Calculated properties

initially bare Si(111), with adatoms and rest atoms (2×2), after adsorbing 10.4 F per nm², 1.53 nm² cell by r2SCAN+rVV10 (remark: a rebuilt layer, which a real surface needn't reach) => mean Bader charge before the modification (surface Si bonded to 1 F of the added atoms) -0.02 e, mean Bader charge after the modification (surface Si bonded to 1 F of the added atoms) 0.87 e, mean length of the intact back bonds to Si before the modification (surface Si bonded to 1 F of the added atoms) 2.388 Å, mean length of the intact back bonds to Si after the modification (surface Si bonded to 1 F of the added atoms) 2.347 Å
SrO-terminated tetragonal SrTiO3(001), initially bare, with 5.0 O per nm² each replaced by 2 Br, simulation cell with a 1.21 nm² cross-section parallel to the surface by r2SCAN+rVV10 (remark: a rebuilt layer, which a real surface needn't reach) => mean Bader charge before the modification (surface Ti bonded to 1 Br of the added atoms) 2.32 e, mean Bader charge after the modification (surface Ti bonded to 1 Br of the added atoms) 2.28 e, mean length of the intact back bonds to O before the modification (surface Ti bonded to 1 Br of the added atoms) 1.957 Å, mean length of the intact back bonds to O after the modification (surface Ti bonded to 1 Br of the added atoms) 1.926 Å
initially bare 4H-SiC(11-20), after adsorbing 29.8 H per nm², 1.07 nm² cell by r2SCAN+rVV10 (remark: a rebuilt layer, which a real surface needn't reach) => mean Bader charge before the modification (surface Si bonded to 1 H of the added atoms) 2.81 e, mean Bader charge after the modification (surface Si bonded to 1 H of the added atoms) 2.88 e, mean length of the intact back bonds to C before the modification (surface Si bonded to 1 H of the added atoms) 1.823 Å, mean length of the intact back bonds to C after the modification (surface Si bonded to 1 H of the added atoms) 1.875 Å
N-covered Ru(10-10) at a coverage of 4.4 N atoms/nm², starting from the clean surface, simulation cell with a 0.92 nm² cross-section parallel to the surface by r2SCAN+rVV10 (remark: r2SCAN+rVV10's magnetism here may be an artefact) => mean Bader charge before the modification (surface Ru bonded to 1 N of the added atoms) -0.04 e, mean Bader charge after the modification (surface Ru bonded to 1 N of the added atoms) 0.27 e, mean length of the intact back bonds to Ru before the modification (surface Ru bonded to 1 N of the added atoms) 2.633 Å, mean length of the intact back bonds to Ru after the modification (surface Ru bonded to 1 N of the added atoms) 2.658 Å
initially bare NbN(100), after replacing 7.7 N per nm² by O, 0.78 nm² cell by r2SCAN+rVV10 (remark: a rebuilt layer, which a real surface needn't reach) => mean Bader charge before the modification (lifted surface Nb bonded to 3 O of the added atoms) 1.81 e, mean Bader charge after the modification (lifted surface Nb bonded to 3 O of the added atoms) 1.88 e
monolayer H-terminated Ge(111) (one H per top Ge atom) after uptake of a further 9.6 H atoms per nm², simulation cell with a 1.25 nm² cross-section parallel to the surface by r2SCAN+rVV10 (remark: a rebuilt layer, which a real surface needn't reach) => mean Bader charge before the modification (surface Ge bonded to 1 H of the added atoms) 0.12 e, mean Bader charge after the modification (surface Ge bonded to 1 H of the added atoms) 0.43 e, mean length of the intact back bonds to Ge before the modification (surface Ge bonded to 1 H of the added atoms) 2.443 Å, mean length of the intact back bonds to Ge after the modification (surface Ge bonded to 1 H of the added atoms) 2.431 Å
Cl/In0.5Ga0.5As(110) with 2.7 Cl atoms nm⁻² adsorbed on the originally clean surface, simulation cell with a 1.46 nm² cross-section parallel to the surface by r2SCAN+rVV10 (remark: a rebuilt layer, which a real surface needn't reach; the alloy is an ordered stand-in) => mean Bader charge before the modification (surface In bonded to 1 Cl of the added atoms) 0.79 e, mean Bader charge after the modification (surface In bonded to 1 Cl of the added atoms) 0.96 e, mean length of the intact back bonds to As before the modification (surface In bonded to 1 Cl of the added atoms) 2.636 Å, mean length of the intact back bonds to As after the modification (surface In bonded to 1 Cl of the added atoms) 2.584 Å
initially bare anatase TiO2(001), after adsorbing 1.6 HBr per nm², 1.28 nm² cell by r2SCAN+rVV10 (remark: a rebuilt layer, which a real surface needn't reach; the starting surface has a lower form) => mean Bader charge before the modification (surface O bonded to 1 H of the added atoms) -1.10 e, mean Bader charge after the modification (surface O bonded to 1 H of the added atoms) -1.13 e, mean length of the intact back bonds to Ti before the modification (surface O bonded to 1 H of the added atoms) 2.195 Å, mean length of the intact back bonds to Ti after the modification (surface O bonded to 1 H of the added atoms) 1.766 Å
HCl-adsorbed GaAs(110) (surface density 8.9 HCl nm⁻², no preadsorbed species), simulation cell with a 1.35 nm² cross-section parallel to the surface by r2SCAN+rVV10 (remark: a rebuilt layer, which a real surface needn't reach) => mean Bader charge before the modification (lifted surface Ga bonded to 1 Cl of the added atoms) 0.68 e, mean Bader charge after the modification (lifted surface Ga bonded to 1 Cl of the added atoms) 0.97 e, mean length of the intact back bonds to As before the modification (lifted surface Ga bonded to 1 Cl of the added atoms) 2.417 Å, mean length of the intact back bonds to As after the modification (lifted surface Ga bonded to 1 Cl of the added atoms) 2.411 Å
SiO2(0001) (α-quartz, 9.7 F per nm²) after adsorbing 5.6 HF per nm², simulation cell with a 1.44 nm² cross-section parallel to the surface by r2SCAN+rVV10 (remark: a rebuilt layer, which a real surface needn't reach) => mean Bader charge before the modification (surface Si bonded to 1 F of the added atoms) 3.37 e, mean Bader charge after the modification (surface Si bonded to 1 F of the added atoms) 3.38 e, mean length of the intact back bonds to O before the modification (surface Si bonded to 1 F of the added atoms) 1.610 Å, mean length of the intact back bonds to O after the modification (surface Si bonded to 1 F of the added atoms) 1.603 Å
initially bare α-Al2O3(1-102), after replacing 8.2 O per nm² by S, 1.22 nm² cell by r2SCAN+rVV10 (remark: a rebuilt layer, which a real surface needn't reach) => mean Bader charge before the modification (lifted surface Al bonded to 3 S of the added atoms) 2.58 e, mean Bader charge after the modification (lifted surface Al bonded to 3 S of the added atoms) 2.41 e, mean length of the intact back bonds to O before the modification (lifted surface Al bonded to 3 S of the added atoms) 1.772 Å, mean length of the intact back bonds to O after the modification (lifted surface Al bonded to 3 S of the added atoms) 1.881 Å
initially bare GaN(10-10) after substitution of 3.0 N per nm², each by 3 Br, simulation cell with a 0.99 nm² cross-section parallel to the surface by r2SCAN+rVV10 (remark: a rebuilt layer, which a real surface needn't reach) => mean Bader charge before the modification (surface Ga bonded to 1 Br of the added atoms) 1.62 e, mean Bader charge after the modification (surface Ga bonded to 1 Br of the added atoms) 1.62 e, mean length of the intact back bonds to N before the modification (surface Ga bonded to 1 Br of the added atoms) 1.909 Å, mean length of the intact back bonds to N after the modification (surface Ga bonded to 1 Br of the added atoms) 1.902 Å
initially bare InP(110), after adsorbing 2.7 N per nm², 1.47 nm² cell by r2SCAN+rVV10 (remark: a rebuilt layer, which a real surface needn't reach) => mean Bader charge before the modification (surface In bonded to 1 N of the added atoms) 0.91 e, mean Bader charge after the modification (surface In bonded to 1 N of the added atoms) 1.14 e, mean length of the intact back bonds to P before the modification (surface In bonded to 1 N of the added atoms) 2.551 Å, mean length of the intact back bonds to P after the modification (surface In bonded to 1 N of the added atoms) 2.529 Å
W(110), with half a layer of O in threefold hollows (2×1), after adsorbing 14.2 Cl per nm², 1.13 nm² cell by r2SCAN+rVV10 (remark: a rebuilt layer, which a real surface needn't reach) => mean Bader charge before the modification (lifted surface W bonded to 4 Cl of the added atoms) 0.51 e, mean Bader charge after the modification (lifted surface W bonded to 4 Cl of the added atoms) 2.21 e, mean length of the intact back bonds to O, W before the modification (lifted surface W bonded to 4 Cl of the added atoms) 2.487 Å, mean length of the intact back bonds to O, W after the modification (lifted surface W bonded to 4 Cl of the added atoms) 2.603 Å